We ran rev-vdW-DF2 on the band of the C-C stretch of CH3 bonded to C (mixed with the rock of CH3 bonded to C; the higher in wavenumber of 2 such; 2 modes per cell) at the reacting site after the step O-H* + O-Hf(NEtMe)3* → (O)2Hf(NEtMe)2* + HNEtMe (earlier: Hf(NEtMe)4 binds at O-H and loses NEtMe as HNEtMe) on amorphous SiO2 surface with 4.1 OH groups per nm² (A_cell = 1.5 nm²) (remark: not checked against measurements; one small patch, and a learned potential made the glass; the product may have lower forms) and found that its infrared intensity per cell for polarization perpendicular to the surface is 4.4 km/mol.